Computed values

Q: What does LDA (VWN) give for the (001) surface of Cd2SiO4 (Fddd) (14.8 Å film) (remark: doubtful: it includes the strain energy of another functional's geometry)?
A: The surface energy σ is 1.06 J m⁻².